Calculated properties

barium palladium gold antimonide (Ba2Pd3AuSb4) [P-4m2, no. 115] was studied in r2SCAN+rVV10, where its minimum palladium–antimony bond distance d_min equals 2.69 Å, its minimum gold–antimony bond distance d_min equals 2.77 Å and its minimum barium–palladium bond distance d_min equals 3.56 Å. WRu2Ir [Ama2] was studied in DFT-r2SCAN, where its abs. cross section per particle volume (small sphere in water, 400–700 nm) equals 5.9 μm²/μm³ and its abs. cross section per particle volume (small sphere in water, 700–1350 nm) equals 3.3 μm²/μm³. Within DFT-HSE06, RbCuPS4 [I4/mcm, no. 140] is found to have a highest Cu on-site moment magnitude within atom-centered spheres of 0.46 μ_B. Within DFT-r2SCAN, MgIrCu intermetallic [Imma, no. 74] is found to have an abs(CQ) for Cu of 34.3 MHz and a Cu NQR frequency ν_NQR (highest line) of 17.3 MHz.